The reaction B-N + H2O → B-OH + H-N of one molecule with one B-N bond in non-crystalline SiBCN with 8 atom % H (represented by Si₂₈B₂₄N₅₄C₈H₁₀) (at one 1.43 Å bond picked as typical, with the attacked B bonded to 3 N, and the leaving N to 3 B at angles of 111° and 123° to the bond, in the product) was studied in r²SCAN+rVV10 (remark: the glass is a bond-switching model; the attacked bond doesn't fully break), where its distance from the attacked B to the leaving N equals 1.62 Å, its distance from the attacked B to the molecule's O equals 1.43 Å, its distance from the molecule's O to the transferred H equals 3.23 Å and its distance from the leaving N to the transferred H equals 1.03 Å.